Q: What does HSE06 on r2SCAN geometries give for an O atom (bonded to 2 In and 1 Zn at 1.90 to 2.11 Å) in amorphous indium gallium zinc oxide with an atomic ratio of In:Ga:Zn = 5:1:3 (defect-free, melt-quenched sample 1) (remark: such values missed their lab check; a learned potential made the glass)?
A: The ¹⁷O QCC (C_Q) is 4.20 MHz.

Task: estimate the DFT (r2SCAN) result for an O atom (bonded to 1 Ga and 3 Zn; 2.72 Å from the defect) at an O vacancy holding one H (charge -1; as H on metal; the missing O was bonded to 2 Ga and 1 Zn; nearest metals Ga at 1.6 Å, Ga at 1.7 Å, Zn at 2.1 Å, Zn at 2.6 Å and Zn at 3.5 Å) in amorphous Ga-Zn oxide (Ga:Zn = 1:2) (remark: such values missed their lab check; a learned potential made the glass; metals trap two of the electrons, and in HSE06 such forms are almost never as stable as charge +1).
Answer: ¹⁷O QCC (C_Q) 4.02 MHz and quadrupole asymmetry parameter η 0.35

Task: estimate the ωB97M-V/SMD//B3LYP-D4 result for the first transition state in the aqueous oxidation of the Si-As bond of Si(OH)3-AsH2 (a cluster model of arsenic-doped silicon) by HO2⁻ (3 further explicit waters, etchant at 1 mol/L, multistep oxidation; at this point: Si-O forms).
Answer: Si-As WBO (bond to leaving group) 0.87, IAO partial charge of the central Si 1.60 e, intrinsic atomic orbital (IAO) charge of the departing arsenic -0.15 e and Wiberg bond order (WBO) of the forming silicon–oxygen bond 0.18

Q: What does DD-RSH-CAM give for the point defect Sb_Y in YAG (YAG) [Ia-3d, no. 230]?
A: The d_NN(Sb–O) at q = +2 is 2.06 Å, the off-centre displacement of the Sb atom at charge +2 is 0.01 Å, the d_NN(Sb–O) at q = 0 is 2.31 Å and the off-centre displacement of the Sb atom at charge 0 is 0.02 Å.

Q: What does HSE06 on r2SCAN geometries give for Sb substituting for Te at an undissociated screw dislocation in cadmium telluride (CdTe) [F-43m, no. 216] (Burgers vector 1/2⟨110⟩, line along ⟨110⟩, core structure: shuffle set, in the middle of a six-membered ring, one defect per 18.5 Å of line) (remark: not checked against measurements)?
A: The lowest-formation-energy charge state in the dislocation core, E_F at midgap is 1 e, the ground-state charge of the defect in bulk material away from the dislocation, E_F at the middle of the band gap is -1 e, the charge transition level ε(+1/-1) at the dislocation core, relative to the bulk VBM is 1.01 eV and the bulk defect level (0/-1) above E_v is 0.34 eV.

Q: What does r2SCAN+rVV10 give for an O atom (in O2; bonded to O, and to Si of the surface) of reacted O2 (turned into CH3O2 (with CH3 from the slab, on Si)) on am-SiO2 with a surface concentration of 4.1 Si-CH3 moieties per nm² (at a coverage of 0.69/nm²) (remark: one small patch, and a learned potential made the glass; other products may be lower)?
A: The d_O-O is 1.47 Å, the r(O_ads–Si_surf) is 1.66 Å and the vertical offset Δz from the highest non-H atom of the pre-adsorption surface is -0.3 Å.

Q: What does transition-state theory on r2SCAN+rVV10 give for GeCl4 adsorbed on H-terminated Ge(100)-(2×1), one H per surface dimer atom (cell footprint 1.28 nm², gas pressure set to 10 Pa) (remark: not checked against measurements)?
A: The log10 of the equilibrium site occupancy (fraction of sites) by the intact molecule at 250 °C, neglecting reactions is -9.1.

Q: What does RPBE//rev-vdW-DF2 give for the reaction NbF5(g) + 13/4 Si3H8(g) → NbSi2(s) + 5/4 SiF4(g) + 13/2 SiH4(g) (remark: this method missed its lab check, putting depositions too far uphill)?
A: The electronic energy of reaction is -3.39 eV, the free energy change of the reaction at 200 °C, 1 bar of each gas is -4.71 eV, the free energy change of the reaction at 300 °C, 1 bar of each gas is -4.95 eV and the free energy change of the reaction at 400 °C, 1 bar of each gas is -5.18 eV.